Computed values

We ran DFT-LDA on TaWMo2N4 [P-3m1, no. 164] and found that its calculated bandgap energy is 0.00 eV. We ran rVV10 on ZrTeS4 [P2/m, no. 10] (+3.6% shear strain between [100] and [010]) and found that its calculated bandgap energy is 1.03 eV. When silver nitrate [R-3c, no. 167] is calculated with r²SCAN, the calculated bandgap energy is 1.90 eV. We ran rMGGAC on HP1-silicon disulfide (+1.6% uniaxial strain along [010]) and found that its calculated bandgap energy is 4.09 eV. When Pt2AuZn [Pmm2] (on the lattice of Pt2CuZn) is calculated with HSE12, the calculated bandgap energy is 0.00 eV. When InGa3Al2N6 [P-4m2, no. 115] is calculated with B3LYP, the calculated bandgap energy is 3.12 eV. We ran HSE on strontium peroxide [I4/mmm, no. 139] and found that its calculated bandgap energy is 4.68 eV. We ran vdW-DF3-opt1 on InAl6P7 [R3m] and found that its calculated bandgap energy is 0.99 eV.